Computed values

According to DFT (r2SCAN), Ba2Au3Sn in Pmm2 has a Fermi-level density of states g(EF) in the presence of SOC of 0.39 per eV per atom. According to DFT (r2SCAN), La2Pd4Ga3Sn in P-4m2 has a Fermi-level density of states g(EF) in the presence of SOC of 0.57 per eV per atom. According to r2SCAN+rVV10, AuSn3Se2 in I4/mmm has a Fermi-level density of states g(EF) in the presence of SOC of 0.28 per eV per atom. According to DFT (r2SCAN), SrTl2 in P6_3/mmc has a Fermi-level density of states g(EF) in the presence of SOC of 0.20 per eV per atom. At the DFT (r2SCAN) level, SrPd2SnBi in P4/nmm shows a Fermi-level density of states g(EF) in the presence of SOC of 0.52 per eV per atom. At the r2SCAN+U level, MnIn2SbO8 in Cmmm shows a Fermi-level density of states g(EF) in the presence of SOC of 0.17 per eV per atom. At the DFT (r2SCAN) level, La2MgAu4Zn3 in P-4m2 shows a Fermi-level density of states g(EF) in the presence of SOC of 0.66 per eV per atom. At the DFT (r2SCAN) level, La4PdSn3 in Pmm2 shows a Fermi-level density of states g(EF) in the presence of SOC of 0.63 per eV per atom. At the r2SCAN+rVV10 level, Cr4TiTe8 in P-3m1 shows a Fermi-level density of states g(EF) in the presence of SOC of 0.23 per eV per atom. According to DFT (r2SCAN), SrIrSn2 in Cmcm has a Fermi-level density of states g(EF) in the presence of SOC of 0.44 per eV per atom. At the DFT (r2SCAN) level, HfCu4Al in F-43m shows a Fermi-level density of states g(EF) in the presence of SOC of 0.43 per eV per atom and a cohesive energy with SOC of 4.40 eV atom⁻¹. At the DFT (r2SCAN) level, Pt7Cu2 in P-31m shows a Fermi-level density of states g(EF) in the presence of SOC of 0.91 per eV per atom and a cohesive energy with SOC of 4.96 eV atom⁻¹. According to DFT (r2SCAN), Y2Co3Sn5 in Cmc21 has a Fermi-level density of states g(EF) in the presence of SOC of 0.55 per eV per atom. At the DFT (r2SCAN) level, Pd3SbP in P2_1/c shows a Fermi-level density of states g(EF) in the presence of SOC of 0.31 per eV per atom. At the r2SCAN+rVV10 level, kagome CsTi3Bi5 shows a Fermi-level density of states g(EF) in the presence of SOC of 0.60 per eV per atom. According to DFT (r2SCAN), Ca3AgSn3 in C2/m has a Fermi-level density of states g(EF) in the presence of SOC of 0.24 per eV per atom.